Computed values

r2SCAN meta-GGA run on InGaPAs (R3m), +1.5% uniaxial strain along [0001] finished: strain energy = 2.167 meV per atom, axial stress under uniaxial loading (tensile positive) = 1.961 GPa
rigid-ion Morse (force field) run on rhombohedral ordered Mg0.5Zn0.5O (R3m, No. 160), +0.8% biaxial strain in the (0001) plane finished: strain energy = 1.096 meV per atom, average in-plane normal stress (+ tensile, − compressive) = 1.834 GPa